Calculated properties

Q: What does PBEsol on r²SCAN geometries give for one impact of a neutral 25 eV Ar atom on F- and NH-bearing β-Si3N4(0001) (6.0 and 6.0 per nm² respectively) (incident along the normal, aimed at a point 0.1 Å from the highest Si atom, on a line that passes 0.93 Å from F 1.1 Å above the top and 0.10 Å from Si 0.1 Å below the top, slab at 0 K, at the moment of the greatest force on the projectile) (remark: not checked against measurements; one trajectory, not a mean)?
A: The potential energy relative to the slab at rest and the projectile at infinity is 6.40 eV.

Q: What does PBEsol on r²SCAN geometries give for one impact of a neutral 5 eV F atom on bare W(110) slab (incident along the normal, on a line that passes 0.87 Å from W at the top and 0.84 Å from W 2.1 Å below the top, slab at 0 K, at the moment of the greatest force on the projectile) (remark: not checked against measurements; one trajectory, not a mean)?
A: The potential energy relative to the slab at rest and the projectile at infinity is 1.88 eV.

Task: estimate the r2SCAN result for one impact of a neutral 15 eV Ar atom on initially clean Si(100)-p(2×2) buckled-dimer surface with Cl at a coverage of 10.2 × 10¹⁴ cm⁻² (incident along the normal, aimed at a point 0.1 Å from the highest Si atom, on a line that passes 1.85 Å from Cl 1.0 Å above the top and 0.10 Å from Si at the top, slab at 0 K, at the moment of the greatest force on the projectile) (remark: not checked against measurements; one trajectory, not a mean).
Answer: potential energy relative to the slab at rest and the projectile at infinity 9.31 eV

Q: What does PBEsol on r²SCAN geometries give for one impact of a neutral 50 eV Ar atom on α-cristobalite SiO2(101) with 4.9 single silanols per nm², after adding 2.5 HCl per nm² (incident along the normal, on a line that passes 1.64 Å from O 0.3 Å below the top and 1.97 Å from H at the top, slab at 0 K, at the moment of the greatest force on the projectile) (remark: not checked against measurements; one trajectory, not a mean)?
A: The potential energy relative to the slab at rest and the projectile at infinity is 21.16 eV.

Task: estimate the PBEsol on r²SCAN geometries result for one impact of a neutral 25 eV Ar atom on bare α-Al2O3(0001) (incident along the normal, on a line that passes 0.74 Å from O 0.1 Å below the top and 1.36 Å from Al at the top, slab at 0 K, at the moment of the greatest force on the projectile) (remark: not checked against measurements; one trajectory, not a mean).
Answer: potential energy relative to the slab at rest and the projectile at infinity 10.52 eV

Q: What does PBEsol on r²SCAN geometries give for one impact of a neutral 25 eV Xe atom on bare m-HfO2(-111) surface (incident along the normal, aimed at a point 0.1 Å from the highest Hf atom, on a line that passes 1.69 Å from O at the top and 0.10 Å from Hf 0.9 Å below the top, slab at 0 K, at the moment of the greatest force on the projectile) (remark: not checked against measurements; one trajectory, not a mean)?
A: The potential energy relative to the slab at rest and the projectile at infinity is 15.35 eV.

Q: What does r²SCAN+rVV10 on r²SCAN geometries give for one impact of a neutral 50 eV Kr atom on Si0.5Ge0.5(100)-(2×1):Cl surface with one Cl bonded to each dimer atom (incident along the normal, on a line that passes 0.53 Å from Cl 2.0 Å above the top and 1.22 Å from Ge at the top, slab at 0 K, at the moment of the greatest force on the projectile) (remark: not checked against measurements; one trajectory, not a mean)?
A: The potential energy relative to the slab at rest and the projectile at infinity is 16.93 eV.